5-layer stack of WS2 in AbA BcB CaC AcA CaC stacking, sites lettered from the bottom, anions in capitals; rev-vdW-DF2 (remark: not checked against measurements); in-plane lattice parameter a constrained to the monolayer value 3.170 Å; interlayer binding energy per unit area per interface 22.71 meV/Å²; change in electrostatic potential from the bottom vacuum to the top vacuum -122.3 mV; perpendicular 2D polarization P_⊥ (positive from bottom to top) -1.083 pC/m
gas-phase ion-pair formation e⁻ + GaCl3(OMe2) → GaCl2(OMe2)⁺ + Cl⁻ + e⁻; PBE0-D3(BJ)//ωB97X-D3(BJ) (remark: not checked against measurements); thermochemical threshold E_th(0 K) 7.44 eV
SiMe3Cl adsorbed on bare TiN(111), ending in Ti, coverage 1.08 per nm², intact; r2SCAN+rVV10 (remark: the slab's magnetism is unchecked; the slab's magnetism is probably much exaggerated; at best metastable, as a reacted form is lower in r2SCAN+rVV10); substrate deformation energy E_def,sub 0.03 eV; distortion energy of the adsorbate, E_dist,ads 0.24 eV; interaction term of the adsorption energy, with adsorbate and surface in their deformed geometries -1.19 eV; E_c^nl contribution to E_ads -0.43 eV
acac* + N2H4* → Hacac* + NH2NH* on Ru(10-11), Hacac: acetylacetone (enol), acac: acetylacetonate; RPBE//rev-vdW-DF2 (remark: the barrier may be too low, as DFT didn't follow the whole path); activation energy relative to the separately adsorbed reactants 0.88 eV
gas-phase dissociative electron attachment e⁻ + CH2=C=O → CO + CH2⁻, parent molecule: ketene; CCSD(T)//ωB97X-D3(BJ) (remark: not checked against measurements); thermochemical threshold E_th(0 K) 2.63 eV
reaction Hf(CH3)2(Cp)* → Hf(CH3)(Cp)* + CH3* on Si-terminated HfSi(210) (axes b < c < a); optB88-vdW//rev-vdW-DF2 (remark: this method puts whole depositions too far uphill); surface reaction energy ΔE, each adsorbate in its own cell 0.43 eV
clean W(110) surface, MoO2Cl2 adsorbed on a full inhibitor layer of acetic acid (bound by AcOH → C2H3O2* + ½ H2; 7.4 per nm²), less one molecule per cell,, 1.48 nm² cell; transition-state theory on rev-vdW-DF2//r2SCAN+rVV10 (remark: not checked against measurements; the inhibitors move aside, over an unknown barrier; with estimated vibrations); Arrhenius activation energy for molecular desorption (400 °C) 0.82 eV; base-10 logarithm of the rate constant for desorption of the intact molecule in s⁻¹ at 250 °C 10.1; base-10 logarithm of the rate constant for desorption of the intact molecule in s⁻¹ at 400 °C 11.9; base-10 logarithm of the rate constant for desorption of the intact molecule in s⁻¹ at 550 °C 13.0
cyclo[CH(SiI3)CHCHCHCH]/CsCl-type RuSi(110) (Ru/Si termination); detailed balance with unit sticking on r2SCAN+rVV10//rev-vdW-DF2 (remark: the same calculation in rev-vdW-DF2 missed its lab check on binding energies); log10 of the desorption rate constant in s⁻¹ at 200 °C 2.4; log10 of the desorption rate constant in s⁻¹ at 300 °C 5.4; log10 of the desorption rate constant in s⁻¹ at 400 °C 7.5
a Si dangling bond (backed by two Si and one O) near the interface of HfO2 on Si(001), 0.4 Å into the Si from interface 1, the upper (001) face of Si against HfO2, total charge +1, reaction: among the atoms of Si-H + H in a bond of the channel, a step that breaks Si-H, Si-O and Si-H and forms Si-Si, Si-H, O-H and Hf-O; HISS (remark: one path at one site in one model; a more direct path may be much lower; not checked against measurements); TS energy vs. isolated DB⁰ + H2(g) + h⁺ at the Si VBM 0.30 eV
Sn substituting for one Pt atom at a depth of 4.0 Å in Si-terminated PtSi(011), axes b < a < c; rev-vdW-DF2 (remark: this method missed its lab check on pure metals; metastable, as a structure with a displaced host atom lies lower); energy change on replacing one platinum atom with tin (source: solid α-tin, sink: solid platinum) 3.73 eV
CCHCHCCHC adspecies on the Si termination of C54 TiSi2(111); rev-vdW-DF2 (remark: the surface itself rearranges); net charge of the adsorbed species by Bader analysis -4.08 e; ΔΦ_ads at an area of 1.36 nm² per adsorbate -0.27 eV; highest-frequency harmonic mode of the adsorbate 3061 1/cm
gas-phase dissociative ionization e⁻ + iPr-fmd → (CH3)2CHNCHNC(CH3)2 + H⁺ + 2 e⁻, parent molecule: the neutral radical of the N,N'-diisopropylformamidinato ligand; r2SCAN-D4//ωB97X-D3(BJ) (remark: not checked against measurements); thermochemical threshold E_th(0 K) 15.17 eV
gas-phase formation of Ta(SiH3)(CH3)3Cl and HCl from Ta(CH3)3Cl2 and SiH4 by silylation; CCSD(T)//ωB97X-D3(BJ) (remark: not checked against measurements; its basis overbinds saddles with such heavy atoms, so the barrier is probably too low); enthalpy of activation at 298 K (singlet pathway, from separated reactants) 189.8 kJ mol⁻¹
gas-phase reaction SnMe2(NH2)2 → SnMe2(NH2) + NH2; r2SCAN-D4//PBE0-D3(BJ) (remark: not checked against measurements); bond-breaking enthalpy at 298 K 289.4 kJ mol⁻¹
amorphous HfO2, one Ne atom, at one cell's lowest site, centred 2.54 Å from the nearest atom of the undisturbed glass, closest contact Ne to O 2.60 Å; r2SCAN on r2SCAN+rVV10 geometries (remark: not checked against measurements; a learned potential made the glass); E(host + dissolved gas) − E(host) − E(free gas) 0.20 eV
Σ9 (221)[1-10] symmetric tilt grain boundary in fluorite CoSi2; r²SCAN (remark: may include another fault beside the boundary; a lower structure may exist); distance from the centre of the largest interstitial void to the nearest atomic nucleus 2.41 Å
gas-phase reaction ReF → Re + F; a collision-limit estimate on PBE0-D3(BJ) (remark: not checked against measurements; a ground state's spin is unsure); log10 of an upper bound on the high-pressure rate constant in s⁻¹ at 200 °C -29.8; log10 of an upper bound on the high-pressure rate constant in s⁻¹ at 300 °C -22.0; log10 of an upper bound on the high-pressure rate constant in s⁻¹ at 400 °C -16.5
elemental silicon, calcium in an interstitial position (Ca_i), charge +1, spin 1/2, about C3v symmetry, nucleus: Si with 4 Si at 2.34 to 2.49 Å and 1 Ca at 2.81 Å, 2.81 Å from the atom with the most spin, mean of 3 alike; r2SCAN on HSE06 geometries (remark: probably depends on the cell's size; the isotropic part lacks core polarization); Fermi-contact hyperfine coupling a for silicon-29 2.24 MHz; anisotropic part b of the silicon-29 hyperfine interaction (where A∥ = a + 2b) -1.33 MHz
V_O + H near the interface of a-Al2O3 on a-In3GaZn2O8, 0.4 Å into the amorphous In3GaZn2O8 from interface 1; r²SCAN (remark: one site in one model; one charge is only metastable; the glass itself may hold the carrier; the passivant doesn't stay bonded at the defect; its depth differs with its charge; the same calculation in HSE06 missed its lab check); thermodynamic transition level ε(+3/+1) relative to the valence band maximum of amorphous In3GaZn2O8 1.70 eV
amorphous SiO2 with 4.1 OH per 100 Å² of surface, tricarbonyl(cycloheptatriene)molybdenum adsorbed on a full inhibitor layer of acetic acid (bound by AcOH + OH* → C2H3O2* + H2O; 3.4 per nm²), 1.45 nm² cell; r2SCAN+rVV10 (remark: one patch of a glass that a learned potential made; the slab has a lower form); nearest-neighbour distance from the molecule's O to inhibitor H 2.30 Å; elevation of the precursor's Mo above the highest non-hydrogen atom of the undisturbed layer 0.5 Å; adsorbate net charge from Bader analysis 0.00 e
O vacancy near the amorphous HfO2/amorphous In3GaZn2O8 interface, 0.5 Å into the amorphous In3GaZn2O8 from interface 2; HSE (remark: one site in one model; one charge is only metastable; the defect moves or rebonds away from this site; a lower structure may be missing; this method missed its lab check); thermodynamic transition level ε(+2/+1) relative to the valence band maximum of amorphous In3GaZn2O8 3.85 eV
ion-pair production in the gas phase (e + IrF2 → IrF⁺ + F⁻ + e); CCSD(T)//ωB97X-D3(BJ) (remark: not checked against measurements); thermochemical threshold E_th(0 K) 10.91 eV
polar orthorhombic (Pca21) ZrO2 with La on 12.5% of the cation sites and compensating vacancies on 3.12% of the O sites, stress-free, one quasi-random Zr28La4O62 cell; LDA (remark: not checked against measurements; the polar phase is strongly distorted); K_VRH 209 GPa; shear modulus (Voigt–Reuss–Hill average) 82 GPa
TiCl4 on NH2/H-terminated GaN(10-10), one NH2 per top Ga and one H per top N, coverage 1.01 per nm², intact; r2SCAN+rVV10 (remark: not checked against measurements); adsorption energy (negative if bound) -1.90 eV
the gas-phase dissociative ionization e⁻ + FeBr2(CO) → FeBr2⁺ + CO + 2 e⁻; r2SCAN-D4//ωB97X-D3(BJ) (remark: not checked against measurements); thermochemical threshold E_th(0 K) 10.00 eV
surface reaction Al(CH3)2Cl2* + TaCl4* ⟶ Ta(CH3)Cl4* + Al(CH3)Cl2* on the Al-terminated Al3Ta(110) slab; harmonic transition-state theory on r2SCAN+rVV10//rev-vdW-DF2 (remark: the same calculation in rev-vdW-DF2 missed its lab check on barriers; the program warned about an electronic state; the saddle is only one stage's, and another may be higher; DFT didn't follow the whole path; further bonds break past the saddle); log10 k_fwd (s⁻¹ per site, unit coverages) at 200 °C -14.2; log10 k_fwd (s⁻¹ per site, unit coverages) at 300 °C -9.8; log10 k_fwd (s⁻¹ per site, unit coverages) at 400 °C -6.7
CH3CHCHC(CH3)O on the Al/Sc-terminated (111) surface of Al3Sc; detailed balance with unit sticking on RPBE//rev-vdW-DF2 (remark: the same calculation in rev-vdW-DF2 missed its lab check on binding energies); log10 of the desorption rate constant in s⁻¹ at 200 °C 11.1; log10 of the desorption rate constant in s⁻¹ at 300 °C 12.4; log10 of the desorption rate constant in s⁻¹ at 400 °C 13.4
MgCu2-type ZrW2, r2SCAN structure; HSE; ballistic-limit conductance per cross-sectional area, current crossing the (001) plane 0.413 ×10¹⁵ S/m²; ballistic-limit conductance per cross-sectional area, current crossing the (110) plane 0.425 ×10¹⁵ S/m²; ballistic-limit conductance per cross-sectional area, current crossing the (111) plane 0.426 ×10¹⁵ S/m²
gas-phase ligand-exchange reaction ScCl3 + SiH2Cl2 → ScHCl2 + SiHCl3; transition-state theory with Eckart tunneling on r2SCAN-D4//ωB97X-D3(BJ) (remark: not checked against measurements; in ωB97M-V at 300 °C it's limited by the products' separation, so only an upper bound); common logarithm of the high-pressure limiting rate coefficient in cm³ molecule⁻¹ s⁻¹ at 100 °C -27.8; common logarithm of the high-pressure limiting rate coefficient in cm³ molecule⁻¹ s⁻¹ at 200 °C -23.7; common logarithm of the high-pressure limiting rate coefficient in cm³ molecule⁻¹ s⁻¹ at 300 °C -21.1; common logarithm of the high-pressure limiting rate coefficient in cm³ molecule⁻¹ s⁻¹ at 400 °C -19.2
m-phase Hf0.5Zr0.5O2 with P21/c symmetry, clamped to the polar phase's (111) plane at +3% biaxial strain, in its own lowest orientation, one quasi-random Hf16Zr16O64 cell; r2SCAN+rVV10; effective coordination number of hafnium 6.7; mean bond length of hafnium atoms 2.132 Å; effective coordination number of zirconium 6.7; mean bond length of zirconium atoms 2.143 Å; effective coordination number of oxygen 3.4; mean bond length of oxygen atoms 2.135 Å
reaction of [In(H2O)6]³⁺ with HO2⁻ in water to give [In(HO2)(H2O)5]²⁺ and H2O, ligand, in any protonation state: peroxide; ωB97M-V/SMD//B3LYP-D4 with 12 explicit outer waters (remark: this method missed its lab check; the method's mean absolute error on like measurements is 1.8 log units); log10 K_assoc at T = 25 °C 7.1; standard reaction free energy ΔG° at 25 °C -40.6 kJ mol⁻¹
aqueous cleavage of the Si-O bond of Si(OH)3-OPO(OH)2 (a cluster model of phosphosilicate glass) by HF with H3O⁺, 3 further explicit waters, etchant at 1 mol/L, its parts already together, associative path; ωB97M-V/C-PCM//B3LYP-D4 (remark: this method missed its lab check); largest free energy barrier at 25 °C measured from the reactants or any preceding minimum 40.1 kJ mol⁻¹; log10 k (Eyring, per bond, k in s⁻¹, 25 °C, 1 M preassociated etchant) 5.8